Computed values

Task: estimate the DFT-HSE06 result for B on Si's site next to Si on N's site in beta-Si3N4 (P63/m) (on the N site with 3 Si neighbours at a mean 1.73 Å, net spin 0 μB at charge 0 and 1 μB at charge -1) (remark: the same atoms are lower as another defect; one charge is never the lowest (negative U); such values missed their lab check).
Answer: Franck–Condon shift dFC in charge state 0, from the geometry of charge state -1 1.10 eV, Huang–Rhys S of the final charge state 0 after a vertical transition at the geometry of charge state -1 20, effective vibrational energy ħΩ of the charge 0 state along the 0/-1 configuration coordinate 48 meV, Franck–Condon shift dFC in charge state -1, from the geometry of charge state 0 1.45 eV, Huang–Rhys S of the final charge state -1 after a vertical transition at the geometry of charge state 0 38 and effective vibrational energy ħΩ of the charge -1 state along the 0/-1 configuration coordinate 34 meV

Task: estimate the DD-r2SCAN result for Si_Al–V_Al in wurtzite AlN (P63mc) (M_tot = 1 μ_B at q = -1, M_tot = 0 μ_B at q = -2, metastable state at q = -1) (remark: such values missed their lab check).
Answer: Franck–Condon shift dFC in charge state -1, from the geometry of charge state -2 0.83 eV, Huang–Rhys S of the final charge state -1 after a vertical transition at the geometry of charge state -2 13, effective vibrational energy ħΩ of the charge -1 state along the -1/-2 configuration coordinate 55 meV, Franck–Condon shift dFC in charge state -2, from the geometry of charge state -1 0.89 eV, Huang–Rhys S of the final charge state -2 after a vertical transition at the geometry of charge state -1 14 and effective vibrational energy ħΩ of the charge -2 state along the -1/-2 configuration coordinate 59 meV

Task: estimate the HISS result for Nb_C in cubic diamond (C) (spin state with total moment 1 μB for defect charge 0 and 2 μB for defect charge -1) (remark: such values missed their lab check).
Answer: Franck–Condon shift dFC in charge state 0, from the geometry of charge state -1 0.05 eV, Huang–Rhys S of the final charge state 0 after a vertical transition at the geometry of charge state -1 0.69, effective vibrational energy ħΩ of the charge 0 state along the 0/-1 configuration coordinate 76 meV, Franck–Condon shift dFC in charge state -1, from the geometry of charge state 0 0.06 eV, Huang–Rhys S of the final charge state -1 after a vertical transition at the geometry of charge state 0 0.72 and effective vibrational energy ħΩ of the charge -1 state along the 0/-1 configuration coordinate 80 meV

Q: What does DFT-r2SCAN give for Si_Hf–H_i in m-HfO2 (spin state with total moment 0 μB for defect charge +1 and 1 μB for defect charge 0) (remark: one charge is never the lowest (negative U); from an extrapolated curve; such values missed their lab check)?
A: The Franck–Condon shift dFC in charge state 0, from the geometry of charge state +1 is 2.09 eV.

Task: estimate the HISS result for Mg on Ga's site next to a vacancy of Ga in wurtzite GaN (P63mc) (net spin 2 μB at charge -2 and 1 μB at charge -3) (remark: the pair isn't bound at some charges; such values missed their lab check).
Answer: Franck–Condon shift dFC in charge state -2, from the geometry of charge state -3 0.71 eV, Huang–Rhys S of the final charge state -2 after a vertical transition at the geometry of charge state -3 16, effective vibrational energy ħΩ of the charge -2 state along the -2/-3 configuration coordinate 38 meV, Franck–Condon shift dFC in charge state -3, from the geometry of charge state -2 0.75 eV, Huang–Rhys S of the final charge state -3 after a vertical transition at the geometry of charge state -2 16 and effective vibrational energy ħΩ of the charge -3 state along the -2/-3 configuration coordinate 41 meV

Task: estimate the DFT-HSE06 result for Sc_Hf in tetragonal HfSiO4 (I41/amd) (spin state with total moment 2 μB for defect charge +1 and 1 μB for defect charge 0) (remark: the same atoms are lower as another defect; from an extrapolated curve; such values missed their lab check).
Answer: Franck–Condon shift dFC in charge state +1, from the geometry of charge state 0 0.91 eV and Huang–Rhys S of the final charge state +1 after a vertical transition at the geometry of charge state 0 23

Task: estimate the HISS result for Au_Zr in monoclinic ZrO2 (spin state with total moment 1 μB for defect charge 0 and 0 μB for defect charge -1) (remark: one charge is never the lowest (negative U); such values missed their lab check).
Answer: Franck–Condon shift dFC in charge state 0, from the geometry of charge state -1 1.48 eV, Huang–Rhys S of the final charge state 0 after a vertical transition at the geometry of charge state -1 37, effective vibrational energy ħΩ of the charge 0 state along the 0/-1 configuration coordinate 35 meV, Franck–Condon shift dFC in charge state -1, from the geometry of charge state 0 1.56 eV, Huang–Rhys S of the final charge state -1 after a vertical transition at the geometry of charge state 0 37 and effective vibrational energy ħΩ of the charge -1 state along the 0/-1 configuration coordinate 38 meV

Q: What does DFT-HSE06 give for Ti on Ga's site next to a vacancy of O in beta-Ga2O3 (C2/m) (on the Ga site with 6 O neighbours at a mean 2.00 Å and the O site with 4 Ga neighbours at a mean 2.01 Å, net spin 1 μB at charge +2 and 0 μB at charge +1, in a metastable form at charge +1) (remark: one charge is never the lowest (negative U); it has rearranged away from the named sites; the pair isn't bound at some charges; such values missed their lab check)?
A: The Franck–Condon shift dFC in charge state +2, from the geometry of charge state +1 is 1.29 eV.

Q: What does DD-r2SCAN give for Ge on Si's site next to S on Si's site in diamond cubic Si (Fd-3m) (net spin 1 μB at charge +1 and 0 μB at charge 0) (remark: such values missed their lab check)?
A: The Franck–Condon shift dFC in charge state +1, from the geometry of charge state 0 is 0.05 eV, the Huang–Rhys S of the final charge state +1 after a vertical transition at the geometry of charge state 0 is 2.2, the effective vibrational energy ħΩ of the charge +1 state along the +1/0 configuration coordinate is 22 meV, the Franck–Condon shift dFC in charge state 0, from the geometry of charge state +1 is 0.04 eV, the Huang–Rhys S of the final charge state 0 after a vertical transition at the geometry of charge state +1 is 2.3 and the effective vibrational energy ħΩ of the charge 0 state along the +1/0 configuration coordinate is 17 meV.

Q: What does DD-r2SCAN give for In_i in zinc-blende InP (spin state with total moment 0 μB for defect charge +3 and 1 μB for defect charge +2) (remark: such values missed their lab check)?
A: The Franck–Condon shift dFC in charge state +3, from the geometry of charge state +2 is 0.18 eV, the Huang–Rhys S of the final charge state +3 after a vertical transition at the geometry of charge state +2 is 6.7, the effective vibrational energy ħΩ of the charge +3 state along the +3/+2 configuration coordinate is 26 meV, the Franck–Condon shift dFC in charge state +2, from the geometry of charge state +3 is 0.17 eV, the Huang–Rhys S of the final charge state +2 after a vertical transition at the geometry of charge state +3 is 6.2 and the effective vibrational energy ħΩ of the charge +2 state along the +3/+2 configuration coordinate is 25 meV.

Q: What does DD-r2SCAN give for Fe_Ti in anatase (TiO2) (spin state with total moment 3 μB for defect charge +1 and 4 μB for defect charge 0) (remark: the same atoms are lower as another defect; such values missed their lab check)?
A: The Franck–Condon shift dFC in charge state +1, from the geometry of charge state 0 is 0.90 eV, the Huang–Rhys S of the final charge state +1 after a vertical transition at the geometry of charge state 0 is 15, the effective vibrational energy ħΩ of the charge +1 state along the +1/0 configuration coordinate is 54 meV, the Franck–Condon shift dFC in charge state 0, from the geometry of charge state +1 is 1.10 eV, the Huang–Rhys S of the final charge state 0 after a vertical transition at the geometry of charge state +1 is 17 and the effective vibrational energy ħΩ of the charge 0 state along the +1/0 configuration coordinate is 60 meV.

Q: What does DFT-r2SCAN give for Co_Al in alpha-Al2O3 (R-3c) (spin state with total moment 1 μB for defect charge +1 and 0 μB for defect charge 0) (remark: such values missed their lab check)?
A: The Franck–Condon shift dFC in charge state +1, from the geometry of charge state 0 is 0.82 eV, the Huang–Rhys S of the final charge state +1 after a vertical transition at the geometry of charge state 0 is 9.0, the effective vibrational energy ħΩ of the charge +1 state along the +1/0 configuration coordinate is 79 meV, the Franck–Condon shift dFC in charge state 0, from the geometry of charge state +1 is 0.87 eV, the Huang–Rhys S of the final charge state 0 after a vertical transition at the geometry of charge state +1 is 9.4 and the effective vibrational energy ħΩ of the charge 0 state along the +1/0 configuration coordinate is 82 meV.